We ran r2SCAN+rVV10 on YNaCs2Br6 (#87) and found that its magnetic moment per atom is 0.00 μB/atom.

When Na3SI (#62) is calculated with r2SCAN+rVV10, the magnetic moment per atom is 0.00 μB/atom.

When PtCuSbS2 (#62) is calculated with r2SCAN+rVV10, the magnetic moment per atom is 0.00 μB/atom.

When BiSb7Te12 (#12) is calculated with DFT-r2SCAN, the magnetic moment per atom is 0.00 μB/atom.

We ran DFT-r2SCAN on InCuNi2 (#139) and found that its magnetic moment per atom is 0.00 μB/atom.

When AuGd2Ge (#38) is calculated with DFT-r2SCAN, the magnetic moment per atom is 3.67 μB/atom.

We ran DFT-r2SCAN on Ta3O2 (#123) and found that its magnetic moment per atom is 0.00 μB/atom.

When Ca2O2F2 (#12) is calculated with DFT-r2SCAN, the magnetic moment per atom is 0.00 μB/atom.

When NbBO4 (I-4) is calculated with DFT-r2SCAN, the magnetic moment per atom is 0.00 μB/atom.

When CdCsP (#194) is calculated with DFT-r2SCAN, the magnetic moment per atom is 0.00 μB/atom.

When Al3Ga28LuO48 (#1) is calculated with r2SCANh, the magnetic moment per atom is 0.00 μB/atom.

We ran DFT-r2SCAN on Bi3CuGe6O18 (P1) and found that its magnetic moment per atom is 0.07 μB/atom.

We ran r2SCAN+D4 on ZrOTe (P4/nmm) and found that its magnetic moment per atom is 0.00 μB/atom.

When Cs2O2 (#71) is calculated with r2SCAN+rVV10, the magnetic moment per atom is 0.00 μB/atom.

When VAl7InLa7O24 (#1) is calculated with r2SCANh (remark: the magnetic order is undecided), the magnetic moment per atom is 0.05 μB/atom.

When Pt5Sc6 (#139) is calculated with r2SCAN+rVV10 (remark: the magnetic order is undecided), the magnetic moment per atom is 0.00 μB/atom.

We ran DFT-r2SCAN on AuY11F36 (#1) and found that its magnetic moment per atom is 0.00 μB/atom.

We ran r2SCAN+rVV10 on C12N2F10 (#15) and found that its magnetic moment per atom is 0.00 μB/atom.

When Na2In2SiS6 (Cc) is calculated with r2SCAN+rVV10, the magnetic moment per atom is 0.00 μB/atom.

When BaPt2O6 (P-31m) is calculated with r2SCAN+rVV10, the magnetic moment per atom is 0.00 μB/atom.

When CrHfB4 (#65) is calculated with DFT-r2SCAN, the magnetic moment per atom is 0.00 μB/atom.

We ran DFT-r2SCAN on ZrSnSe4 (Imm2) and found that its magnetic moment per atom is 0.00 μB/atom.

We ran r2SCAN+rVV10 on Al7MgBa2 (#21) and found that its magnetic moment per atom is 0.00 μB/atom.

When Hf6CdN4 (#63) is calculated with DFT-r2SCAN, the magnetic moment per atom is 0.00 μB/atom.

We ran DFT-r2SCAN on Pd4ZnSi (Pnma) and found that its magnetic moment per atom is 0.00 μB/atom.

We ran DFT-HSE06 on SnCdAg2SeS3 (#7) and found that its magnetic moment per atom is 0.00 μB/atom.

We ran DFT-r2SCAN on Sr8Li (#139) and found that its magnetic moment per atom is 0.00 μB/atom.

We ran DFT-HSE06 on Ti2ThO6 (#15) and found that its magnetic moment per atom is 0.00 μB/atom.

We ran revTPSS on Al6Fe (#63) and found that its magnetic moment per atom is 0.00 μB/atom.

We ran DFT-r2SCAN on Lu7Bi8HfO32 (I4) and found that its magnetic moment per atom is 0.00 μB/atom.

When Ca2Rb3F7 (#139) is calculated with DFT-r2SCAN, the magnetic moment per atom is 0.00 μB/atom.

When LaCoB (P4/nmm) is calculated with r2SCAN+rVV10, the magnetic moment per atom is 0.13 μB/atom.